MnInNO (space group #26), fixed MgInNO cell
functional: TASK
magnetic moment: 1.25 μB/atom

SrCuF4 (space group #140)
functional: LDA
magnetic moment: 0.17 μB/atom

CrFe4Pd (space group #216)
functional: GGA-PBEsol
remark: doubtful
magnetic moment: 1.00 μB/atom

Co3Si (space group #221), biaxially strained by +1.5% in the (111) plane, cell otherwise fixed
functional: TPSS
magnetic moment: 0.79 μB/atom